Simulation summary

r²SCAN gives an ordered alloy with W on 1 of 16 Mo sites in Mo [Im-3m] (neutral Mo15W cell of symmetry Pm-3m, in tension along [100], other stresses relaxed) a volumetric strain at a tensile strain of 1% of 0.5 %, a volumetric strain at a tensile strain of 2.5% of 1.3 %, a volumetric strain at a tensile strain of 5% of 2.6 %, a volumetric strain at a tensile strain of 7.5% of 3.7 %, a volumetric strain at a tensile strain of 10% of 4.7 % and a volumetric strain at a tensile strain of 12.5% of 5.4 %.
r2SCAN+rVV10 predicts that Sr-site co-substituted SrTiO3 perovskite (1 Bi + 1 Na, 8-f.u. cell) (most favorable arrangement found, cell and ions relaxed, space group P1, referred to pseudo-cubic axes a ≤ b ≤ c) (remark: not checked against measurements; functionals give different space groups) has a cell parameter a of 3.871 Å, a b lattice parameter of 3.879 Å, a lattice constant c of 3.933 Å, a V_cell/Z of 59.06 Å³, an average M–X–M angle between connected octahedra of 167.6 deg and a maximum deviation of the cell angles from 90° of 0.1 deg.
r²SCAN gives an O atom (bonded to 1 In and 2 Ga; 3.21 Å from the defect) at an O vacancy with one H 3.0 Å away (charge -1; as H on metal; the missing O was bonded to 2 Ga and 1 Zn; the metals nearest to the vacant site are Zn at 1.8 Å, In at 2.0 Å, In at 2.5 Å, Ga at 3.3 Å and Ga at 3.5 Å) in amorphous In-Ga-Zn oxide (In:Ga:Zn = 2:3:1) (remark: such values missed their lab check; a learned potential made the glass; metals trap two of the electrons, and in HSE06 such forms are almost never as stable as charge +1; includes a lasting rearrangement of the glass) a ¹⁷O NMR quadrupolar coupling parameter C_Q of 4.34 MHz and an asymmetry parameter of the nuclear quadrupole interaction of 0.77.
r2SCAN+rVV10 on rescaled PBEsol geometries gives a foreign Cu atom on the (111) crystal face of cobalt metal [Fm-3m] (unreconstructed stepped (332) surface, 11.3 Å wide terraces, close-packed B steps with triangular microfacets, one first-layer Co at the step bottom replaced by Cu every 7.3 Å along the step) a magnetic moment on the Cu atom of 0.0 Bohr magnetons.
r2SCAN on HSE06 geometries gives the phosphorus–vacancy pair (VGe–PGe) in germanium (experimental lattice parameters, q = 0, S = 1/2, approximately Cs symmetry) (remark: probably depends on the cell's size; sensitive to the k-mesh) a total spin population on the Ge atoms of 0.99 electrons and a total spin population on the P atoms of 0.01 electrons.
r²SCAN predicts that an O atom (neighbours Ga at 1.91 Å (which has 4 O), Zn at 2.03 Å (4 O), Ga at 2.13 Å (5 O), Ga at 2.21 Å (5 O); 3.1 Å from the defect) at an O vacancy (charge +2; the missing O was bonded to 2 Ga and 1 Zn; nearest metals Zn at 2.2 Å, Ga at 2.4 Å, Ga at 2.9 Å, Zn at 3.3 Å and Ga at 3.3 Å) in amorphous gallium zinc oxide with an atomic Ga:Zn ratio of 5:1 (remark: such values missed their lab check; a learned potential made the glass; includes a lasting rearrangement of the glass; the sign means little, as η is near 1) has a ¹⁷O NMR quadrupolar coupling parameter C_Q of 2.62 MHz and an asymmetry parameter of the nuclear quadrupole interaction of 0.90.
r2SCAN-D4/SMD//B3LYP-D4 with no outer waters and a literature proton hydration energy gives the ionization of [B(C2O4)(OH)(H2O)] in water to its conjugate base [B(C2O4)(OH)2]⁻ and H⁺ (ligand, in any protonation state: oxalate) (remark: the same calculation in ωB97M-V/SMD missed its lab check; the method's mean absolute error on like measurements is 4.0 log units) a pK_a at 25 °C of -6.0.
r²SCAN predicts that an O atom (bonded to 2 In and 1 Ga; 3.30 Å from the defect) at an O vacancy (charge +2; the missing O was bonded to 1 In and 2 Ga; nearest metals Ga at 1.8 Å, In at 1.9 Å, Ga at 2.9 Å, Ga at 3.2 Å and In at 3.7 Å) in amorphous indium gallium oxide with an atomic In:Ga ratio of 1:1 (remark: such values missed their lab check; a learned potential made the glass) has a ¹⁷O NMR quadrupolar coupling parameter C_Q of 5.79 MHz and an asymmetry parameter of the nuclear quadrupole interaction of 0.29.
r²SCAN predicts that SrF2 [Fm-3m] (fluorite-type structure, in shear on (001) along [110], other stresses relaxed) has a lowest vibrational frequency of a small supercell strained 14% in shear (rigid translations removed, imaginary shown as negative) of 2.51 THz and a lowest vibrational frequency of a small supercell strained 21% in shear (rigid translations removed, imaginary shown as negative) of 0.82 THz.
r2SCAN+rVV10 on rev-vdW-DF2 geometries gives an ordered monolayer of the phosphonic acid C2H7O3P (R-PO(OH)2 → RPO3H* + ½ H2, R = ethyl) on Ag(111) (clean surface) (packing density 4.63 molecules/nm², 1 per supercell) (remark: this kind of calculation missed its lab check; such changes were mostly too negative) a work function change upon coating of -0.78 eV.
r2SCAN+rVV10 predicts that the reaction O-H* + O-AlMe2* → (O)2AlMe* + CH4 (later ligand exchange; following O-H* + AlMe3 → O-AlMe2* + CH4; the grafted Al is bonded to two O and one OH of the surface) on hydroxylated m-HfO2(001) surface with 7.6 nm⁻² of bridging OH (simulation box cross-sectional area: 1.06 nm2) (remark: charges from the smooth valence density) has a transition-state Bader charge of the reacting oxygen atom of -1.34 e, a transition-state Bader charge of the reacting hydrogen atom of 0.44 e, a transition-state Bader charge of the reacting aluminum atom of 2.42 e and a transition-state Bader charge of the reacting carbon atom of -0.52 e.
r2SCAN+rVV10//rev-vdW-DF2 predicts that the reaction SiH3CH3* → CH3* + SiH3* on Si-terminated MnP-type RhSi(011) (axes b < a < c) precovered with 4.4 PF3 per nm² (1.58 nm² cell) (remark: the same calculation in rev-vdW-DF2 missed its lab check on clean surfaces' barriers; only an estimate, as no saddle converged) has an intrinsic activation energy of the surface step, from the adsorbed reactant of 2.32 eV, a reverse activation barrier from the separately adsorbed products of 2.89 eV and a saddle-point energy with respect to the gaseous reactant of 2.00 eV.
r²SCAN gives an ordered alloy with Bi on 1 of 8 N sites in AlN [P63mc] (wurtzite structure, neutral Al8N7Bi cell of symmetry P3m1, in tension along [0001], other stresses relaxed) a separation of the aluminum–nitrogen neighbours most extended by the load at 9.4% applied tensile strain of 2.399 Å and a separation of the aluminum–nitrogen neighbours most extended by the load at 10% applied tensile strain of 2.441 Å.
RPBE on r2SCAN geometries predicts that Sc migration by the vacancy mechanism in Ta2C [P-3m1] (on Ta's site, paired with a vacancy of Ta, rich limits set by the pure elements or spontaneous vacancies, ignoring other compounds) (remark: the same calculation in r2SCAN missed its lab check; diffusion in real samples may be far faster) has an activation energy for diffusion including vacancy formation in the tantalum-rich limit of 8.19 eV and an activation energy for diffusion including vacancy formation in the carbon-rich limit of 7.20 eV.
PBEsol on rescaled r2SCAN geometries gives a freestanding (100) thin film (t = 0.8 nm) of copper dialuminide [I4/mcm] (8-layer slab, Al-terminated on both sides, outermost Al–Al interlayer spacing 1.09 Å before relaxation, ordered H adlayer on the top surface at 3.5 atoms/nm², transport along [001] at 300 K) (remark: not checked against measurements) a ballistic electrical conductance per unit transverse length of 7.83 G₀/nm, a Sharvin conductance per unit cross section GSh/A of 0.757 ×10¹⁵ S/m², a ballistic conductance per unit area relative to bulk of 0.662, a conductivity normalised by its bulk value at the same constant τ of 0.513 and a ballistic conductance normalized to the clean-film value in the same crystallographic direction of 0.888.
r²SCAN predicts that an In atom (with a share of the trapped electrons; neighbours O at 2.13, 2.18, 2.36, 2.38 and 2.58 Å; nearest metal In at 2.84 Å; 1.78 Å from the defect) at an O vacancy holding one H (charge -1; as H on metal; the missing O was bonded to 2 In and 1 Ga; nearest metals In at 1.8 Å, In at 1.8 Å, Ga at 2.1 Å, In at 3.1 Å and Ga at 3.2 Å) in In-Ga-Zn oxide (amorphous, 4:2:3 metal atomic ratio) (remark: not checked against measurements; a learned potential made the glass; it may ionize in a larger cell; metals trap two of the electrons, and in HSE06 such forms are almost never as stable as charge +1; without the cell's charged background, about 0.2 eV higher per unit of positive charge; with the core hole its sign may differ) has an initial-state chemical shift of the In 1s binding energy from its mean in the defect-free film of 0.15 eV and an initial-state indium 1s core-electron binding energy minus that of the same atom without the defect of 0.09 eV.
r2SCAN+rVV10//rev-vdW-DF2 predicts that CF3C(O)2CHC(CF3)O* on Rh(100) (remark: the same calculation in rev-vdW-DF2 missed its lab check) has a formation energy relative to H2O(g), CH4(g), HF(g) and H2(g) of 8.96 eV.
HSE06 (partly with r2SCAN force constants) + T-matrix and Boltzmann transport predicts that chromium at an interstitial site (Cr_i) in zinc-blende Ge0.5Si0.5 (ordered approximant, q = +1 defect with 5 unpaired e⁻, 1E20 defects/cc, free-carrier scattering not included) (remark: the same calculation in r2SCAN missed its lab check on dopants that give free carriers; leaves out scattering by the defect's spin or reorientation; the real, disordered material conducts heat much less well) has a lattice thermal conductivity (LTC) at T = 200 K of 94.1 W/(m·K), a lattice thermal conductivity (LTC) at T = 400 K of 52.6 W/(m·K) and a lattice thermal conductivity (LTC) at T = 600 K of 38.6 W/(m·K).
PBEsol on rescaled r2SCAN geometries predicts that a free-standing wire, 0.78 nm across and running along [10-10], of titanium [P6_3/mmc] (temperature 300 K, axial current flow, 14 atoms in the 1D unit cell) (remark: not checked against measurements; partly reconstructed from the ideal cut; a lower magnetic state may have been missed; functionals differ widely on its moments) has a Sharvin conductance of 4.99 G₀, a Sharvin conductance per unit cross section GSh/A of 0.830 ×10¹⁵ S/m², a ballistic conductance per unit area relative to bulk of 1.32, a conductivity normalised by its bulk value at the same constant τ of 0.871 and a majority-spin fraction of the ballistic conductance of 47 %.
r2SCAN molecular dynamics predicts that one impact of a neutral 50 eV Ar atom on Si(100)-(2×1):F with one F per dimer Si atom (polar angle 55° from the surface normal, flight line 1.84 Å from F 1.5 Å over the top and 1.23 Å from F 1.5 Å over the top, slab temperature 0 K, depth = distance below the highest host atom, negative if above) (remark: one trajectory, not a mean) has a kinetic energy of the projectile at t = 26.2 fs of 47.71 eV, a kinetic energy of the projectile at t = 30.5 fs of 46.02 eV, a kinetic energy of the projectile at t = 42.4 fs of 23.60 eV, a kinetic energy of the projectile at t = 53.2 fs of 19.95 eV, a kinetic energy of the projectile at t = 107.4 fs of 2.54 eV and a kinetic energy of the projectile at t = 257 fs of 0.69 eV.
PBEsol on HSE06 geometries predicts that Mg on Hf's site next to W on Hf's site in HfZrO4 [Pc] (polar orthorhombic phase, Hf and Zr in alternate (001) planes, charge -1, spin 1/2, about C1 symmetry, nucleus: Mg with 6 O at 2.07 to 2.26 Å, part of the defect, 3.64 Å from the atom with the most spin) has a spin density integrated over the atom's Voronoi cell of 0.000 electrons.
PBEsol on HSE06 geometries gives the silicon–boron complex (SiB–BN) in hexagonal boron nitride (at the measured lattice, charge 0, spin 1/2, about Cs symmetry, nucleus: Si with 2 N at 1.66 Å and 1 B at 1.76 Å, part of the defect, 1.76 Å from the atom with the most spin) (remark: the isotropic part lacks core polarization) an isotropic hyperfine interaction with the ²⁹Si nucleus of -17.6 MHz and a b(²⁹Si) (A∥ = a + 2b) of -18.0 MHz.
r²SCAN predicts that a Si dangling bond (backed by two Si and one O) near the interface of HfO2 on Si(001) (0.4 Å into the Si from interface 1, the upper (001) face of Si against HfO2, total charge 0, reaction: Si-H + H′2 → Si-H′ + HH′) (remark: one path at one site in one model; the same calculation in HSE06 missed its lab check) has an energy of the initial state with respect to a lone neutral passivated site and a free H2 molecule of 0.21 eV and a ΔETS relative to a lone neutral passivated DB and H2 gas of 2.26 eV.
LAK with a full core hole on r2SCAN geometries predicts that an O atom (neighbours Zn at 2.08 Å (which has 4 O), In at 2.08 Å (5 O), In at 2.12 Å (4 O), Ga at 2.12 Å (5 O)) in low-density a-InGaZnO4 (ρ = 4.75 g/cm³) (quenched, defect-free, sample ID 6, 1 eV broadening applied, energy calibrant: measured ZnO peak) (remark: not checked against measurements; a learned potential made the glass) has a maximum cross-section σ_max of the 1st of 4 O K-edge absorption peaks of 0.84 Mb, a cross section at the 2nd of 4 maxima in the O K-edge NEXAFS of 0.75 Mb, an O K-edge absorption cross section at the 3rd of 4 peaks of 0.46 Mb and a cross section at the 4th of 4 maxima in the O K-edge XANES of 0.35 Mb.